Calculated properties

Task: estimate the transition-state theory on r2SCAN+rVV10 (no better than guessing on published processes) result for the initial uptake of tricarbonyl(trimethylenemethane)ruthenium after the inhibitor butylphosphonic acid (100 Pa; a full layer wherever it stays) on bare Mo(110) versus amorphous SiO2 with 4.1 OH per nm² (precursor at 10 Pa) (remark: this method missed its lab check on sticking probabilities; first steps on ideal surfaces, not a film's selectivity; one patch of a glass that a learned potential made; the reference surface relaxed to a lower form; the slab has a lower form; this approach missed its lab check on selectivity; uptake on Mo(110) may be too low; uptake on SiO2 may be too high).
Answer: log10 uptake rate on Mo(110) minus log10 uptake rate on SiO2 at 150 °C -72.0, log10 uptake rate on Mo(110) minus log10 uptake rate on SiO2 at 250 °C -58.4 and log10 uptake rate on Mo(110) minus log10 uptake rate on SiO2 at 350 °C -49.2